Q: What does r²SCAN give for Zr2AlN MAX phase?
A: The heat of formation is -1.21 eV per atom.

Task: estimate the r²SCAN result for B5 Lu3 O12 [Pmna, no. 53].
Answer: heat of formation -3.15 eV per atom

Task: estimate the r²SCAN+rVV10 result for Mg1 Nd2 Sb4 [P-4m2, no. 115].
Answer: heat of formation -0.92 eV per atom

Task: estimate the r²SCAN0 result for Ba5 O21 Si8 [C2/c, no. 15].
Answer: heat of formation -3.25 eV per atom

Task: estimate the r²SCAN result for Co1 Sn1 U1 [P-62m, no. 189].
Answer: heat of formation -0.21 eV per atom

Task: estimate the r²SCAN result for K1 Na2 P1 S4 [P-421c, no. 114].
Answer: heat of formation -1.11 eV per atom

Q: What does r²SCAN+rVV10 give for Cd3 Mg2 S4 Te1 [I-4m2, no. 119]?
A: The heat of formation is -1.05 eV per atom.

Q: What does r²SCAN+rVV10 give for diphosphorus triselenide (P2Se3) [P21/c, no. 14]?
A: The heat of formation is -0.07 eV per atom.